Calculated properties

Formula  Symmetry  Case  Theory  Migration energy for vacancy-mediated Cu diffusion along the most favorable pathway [eV]
CsCu5Se3  Pmma  ion: Cu, by: vacancy, directions: 1  r2SCAN (on a learned potential's structures, which DFT didn't relax again where its forces were small, with any size correction from that potential's own relaxations)  0.39